Simulation summary

hexagonal BN, B–B complex (BN–BN), at the measured lattice, charge +1, spin 1/2, about Cs symmetry, nucleus: B with 2 N at 1.41 to 1.42 Å and 1 B at 1.62 Å, 1.62 Å from the atom with the most spin, mean of 2 alike
functional: PBEsol on HSE06 geometries
¹¹B isotropic HFCC: -9.05 MHz
dipolar hyperfine coupling T of ¹¹B (A∥ = a_iso + 2T): -0.69 MHz
¹¹B quadrupolar coupling constant C_Q: 4.07 MHz
net unpaired spin inside the atomic Voronoi polyhedron: 0.001 electrons

cubic diamond (C), B–N complex (BC–NC), charge -1, spin 1/2, about Cs symmetry, nucleus: B with 1 N at 1.52 Å and 3 C at 1.57 to 1.59 Å, part of the defect, 2.73 Å from the atom with the most spin
functional: PBEsol on HSE06 geometries
¹¹B isotropic HFCC: -0.86 MHz
dipolar hyperfine coupling T of ¹¹B (A∥ = a_iso + 2T): 1.31 MHz
¹¹B quadrupolar coupling constant C_Q: 1.09 MHz
net unpaired spin inside the atomic Voronoi polyhedron: 0.002 electrons